First-principles data

platinum dialuminide (PtAl2) (No. 225) (fluorite-type structure, under a constant hydrostatic pressure of 4 GPa, in tension along [100], other stresses relaxed, stress and strain counted from the hydrostatic state) was studied in DFT (r2SCAN), where its deformation enthalpy at 1% elongation equals 0.5 meV/atom, its deformation enthalpy at 2.5% elongation equals 3.2 meV/atom, its deformation enthalpy at 5% elongation equals 12.0 meV/atom and its deformation enthalpy at 7.5% elongation equals 25.8 meV/atom.
niobium trialuminide (NbAl3) (No. 139) (D022 structure, under a constant hydrostatic pressure of 4 GPa, in tension along [001], other stresses relaxed, stress and strain counted from the hydrostatic state) was studied in DFT (r2SCAN) (remark: past the first instability in r2SCAN), where its deformation enthalpy at 32.5% elongation equals 833.5 meV/atom.
aluminium arsenide (AlAs) (No. 216) (under a constant hydrostatic pressure of 4 GPa, in shear on (111) along [11-2], other stresses relaxed, stress and strain counted from the hydrostatic state) was studied in DFT (r2SCAN), where its strain enthalpy ΔH at shear strain γ = 42% equals 246.9 meV/atom and its strain enthalpy ΔH at shear strain γ = 45.5% equals 274.2 meV/atom.
BAs (F-43m) (under a constant hydrostatic pressure of 8 GPa, in tension along [100], other stresses relaxed, stress and strain counted from the hydrostatic state) was studied in DFT (r2SCAN), where its deformation enthalpy at 30% elongation equals 883.2 meV/atom, its deformation enthalpy at 32.5% elongation equals 1003.5 meV/atom, its deformation enthalpy at 35% elongation equals 1122.3 meV/atom and its deformation enthalpy at 37.5% elongation equals 1235.9 meV/atom.